Calculated properties

underdense amorphous InGaZnO₄ of density 5.53 g/cm³, In atom (with a share of the trapped electrons; neighbours O at 2.12, 2.18, 2.25 and 2.41 Å; nearest metal In at 2.84 Å; 1.97 Å from the defect) at an O vacancy holding one H (charge -1; as H on metal; the missing O was bonded to 4 In; nearest metals In at 1.9 Å, In at 2.0 Å, In at 2.5 Å, In at 2.7 Å and Ga at 3.6 Å) | LAK ΔSCF on r2SCAN geometries (remark: not checked against measurements; a learned potential made the glass; metals trap two of the electrons, and in HSE06 such forms are almost never as stable as charge +1; includes a lasting rearrangement of the glass; without the cell's charged background, about 0.2 eV higher per unit of positive charge) | core-level In 3d binding-energy shift (relative to its element's mean in the defect-free film): -0.30 eV